Simulation summary

silanol-terminated SiO2 (α-cristobalite, (101) face) with 4.9 single ≡Si–OH sites per nm², surface O atom (bonded to Si; accepting an H bond from N, accepting an H bond from O; 0.5 Å below the adsorbate-free surface's top heavy atom) beside reacted Zr(NEt2)4 (turned into C16H42N4Zr (with H2 from the slab, on O)), coverage 0.61 × 10¹⁴ cm⁻²
functional: HSE06 ΔSCF on r2SCAN+rVV10 geometries
remark: its lab check passed, but had no case like this; other products may be lower
oxygen 1s ionisation energy referred to the adsorbate-free surface's vacuum level after calibration against a single measured line: 535.17 eV
O 1s binding energy shift relative to the substrate peak: -2.78 eV

a-Al2O3 (7.2 OH/nm²), surface O atom (bonded to H and Al, and to Si of the adsorbate; 0.1 Å below the adsorbate-free surface's top heavy atom) beside intact adsorbed SiMeCl3, coverage 0.90 × 10¹⁴ cm⁻²
functional: PBEsol ΔSCF on r2SCAN+rVV10 geometries
remark: its lab check passed, but had no case like this; one small patch, and a learned potential made the glass; the surface is metastable, as it has a lower form; at best metastable, as a reacted form is lower; a bond of the surface opens
oxygen 1s ionisation energy referred to the adsorbate-free surface's vacuum level after calibration against a single measured line: 538.40 eV
O 1s binding energy shift relative to the substrate peak: 2.36 eV